{"compound": "tetragonal copper gallium telluride (110) with a chalcopyrite copper aluminum ditelluride (110) overlayer", "method": "r2SCAN+rVV10 with dielectric-dependent hybrid r2SCAN band edges", "valence band offset Ev(CuAlTe2) − Ev(CuGaTe2) [eV]": -0.34}
{"compound": "cubic hafnium oxide (111) with a cubic cadmium telluride (111)B overlayer", "method": "r2SCAN+rVV10 with HSE06 band edges", "valence band offset Ev(CdTe) − Ev(HfO2) [eV]": 2.42, "conduction band offset Ec(CdTe) − Ec(HfO2) [eV]": -1.72}
{"compound": "ilmenite-type calcium stannate (10-14) with a tetragonal zinc phosphide (100) overlayer", "method": "r2SCAN+rVV10 with HSE06 band edges", "valence band offset Ev(Zn3P2) − Ev(CaSnO3) [eV]": 3.33, "conduction band offset Ec(Zn3P2) − Ec(CaSnO3) [eV]": -0.30}
{"compound": "tetragonal AlGaAs2(001) [zincblende (100)] with a cubic cadmium sulfide (100) overlayer, fit 4", "method": "r2SCAN+rVV10", "remark": "not checked against measurements", "valence band offset Ev(CdS) − Ev(AlGaAs2) [eV]": -0.94, "conduction band offset Ec(CdS) − Ec(AlGaAs2) [eV]": -0.80}
{"compound": "tetragonal CZTSe(100) with a tetragonal PZT 50/50 (110) [perovskite (100)] overlayer", "method": "r2SCAN+rVV10 with HSE06 band edges", "valence band offset Ev(Pb2ZrTiO6) − Ev(Cu2ZnSnSe4) [eV]": -0.27}
{"compound": "tetragonal Si3Ge(112) [diamond structure (110)] with a tetragonal AlInP2(112) [zincblende (110)] overlayer", "method": "r2SCAN+rVV10", "remark": "not checked against measurements", "valence band offset Ev(AlInP2) − Ev(Si3Ge) [eV]": -0.71, "conduction band offset Ec(AlInP2) − Ec(Si3Ge) [eV]": 0.64}
{"compound": "Pmn21 AgCu2PS4(010) on P2/c GdTaO4(11-1)", "method": "r2SCAN+rVV10 with HSE06 band edges", "remark": "4f levels left out", "valence band offset Ev(AgCu2PS4) − Ev(GdTaO4) [eV]": 2.57, "conduction band offset Ec(AgCu2PS4) − Ec(GdTaO4) [eV]": -0.54}
{"compound": "wurtz-stannite copper zinc silicon sulfide (010) with a hexagonal molybdenum ditelluride (0001) overlayer", "method": "r2SCAN+rVV10 with HSE06 band edges", "valence band offset Ev(MoTe2) − Ev(Cu2ZnSiS4) [eV]": 0.10, "conduction band offset Ec(MoTe2) − Ec(Cu2ZnSiS4) [eV]": -1.39}
{"compound": "F-43m GaSb(110) on C2/c SrSiO3(100)", "method": "r2SCAN+rVV10 with HSE06 band edges", "valence band offset Ev(GaSb) − Ev(SrSiO3) [eV]": 4.15, "conduction band offset Ec(GaSb) − Ec(SrSiO3) [eV]": -1.69}
{"compound": "β-Ag2MoO4(111) with a trigonal SrMg2N2(0001) overlayer", "method": "r2SCAN+rVV10 with HSE06 band edges", "valence band offset Ev(SrMg2N2) − Ev(Ag2MoO4) [eV]": 2.24, "conduction band offset Ec(SrMg2N2) − Ec(Ag2MoO4) [eV]": 1.69}
{"compound": "α-SrTa2O6(100) with a perovskite neodymium scandate (100) overlayer", "method": "r2SCAN+rVV10 with HSE06 band edges", "remark": "4f levels left out", "valence band offset Ev(NdScO3) − Ev(SrTa2O6) [eV]": 0.43, "conduction band offset Ec(NdScO3) − Ec(SrTa2O6) [eV]": 1.75}
{"compound": "hexagonal SrIn2P2(0001) with a tetragonal BaZrN2(001) overlayer", "method": "r2SCAN+rVV10 with HSE06 band edges", "valence band offset Ev(BaZrN2) − Ev(SrIn2P2) [eV]": -0.36, "conduction band offset Ec(BaZrN2) − Ec(SrIn2P2) [eV]": 0.62}
{"compound": "P-4m2 InGaAs2(001) [zincblende (100)] on Pnnm FeAs2(101)", "method": "r2SCAN+rVV10 with HSE06 band edges", "valence band offset Ev(InGaAs2) − Ev(FeAs2) [eV]": -0.02, "conduction band offset Ec(InGaAs2) − Ec(FeAs2) [eV]": -0.79}
{"compound": "tetragonal zinc silicon arsenide (110) with a tetragonal Ga2AsP(112) [zincblende (110)] overlayer, fit 2", "method": "r2SCAN+rVV10 with HSE06 band edges", "remark": "not checked against measurements", "valence band offset Ev(Ga2AsP) − Ev(ZnSiAs2) [eV]": -0.04, "conduction band offset Ec(Ga2AsP) − Ec(ZnSiAs2) [eV]": 0.03}
{"compound": "rhombohedral germanium telluride (11-20) with a tetragonal silver aluminum sulfide (101) overlayer", "method": "r2SCAN+rVV10 with HSE06 band edges", "valence band offset Ev(AgAlS2) − Ev(GeTe) [eV]": -1.62, "conduction band offset Ec(AgAlS2) − Ec(GeTe) [eV]": 0.87}
{"compound": "trigonal samarium oxysulfide (0001) with a cubic germanium(111) overlayer", "method": "r2SCAN+rVV10 with HSE06 band edges", "remark": "4f levels left out", "valence band offset Ev(Ge) − Ev(Sm2O2S) [eV]": 1.39, "conduction band offset Ec(Ge) − Ec(Sm2O2S) [eV]": -1.87}